Simulation summary

## LuWN3 (No. 15)
SevenNet-l3i5 (machine-learned potential) results
formation energy: -1.07 eV per atom